D019 SnTi3 [P6_3/mmc]
functional: LDA
volume: 16.9 Å³/atom

CoNiAl2 [Cmcm], +1% biaxial strain in the (001) plane
functional: PBE
longest distance from Al to its first shell of neighbours: 2.906 Å
strain normal to the (001) plane: -0.610 %

VHfSe4, atomically thin sheet, ε = +1% along the shortest lattice translation, zero transverse strain
functional: PBEsol
magnetic moment: 0.19 μB/atom

SrFe2HfO6 [R32]
functional: r2SCAN
remark: doubtful
volume: 11.5 Å³/atom